HSE06+BSE run on rhombohedral CdCN2 [R-3m], +3.6% shear strain between [11-20] and [0001] finished: binding energy of the lowest zero-momentum exciton = 0.448 eV, refractive index n at 589 nm with electron-hole interaction = 2.177
BLYP run on tetragonal La2MnZnAs2S2 [P-4m2] finished: highest spin magnetic moment among all atomic sites = 3.644 μB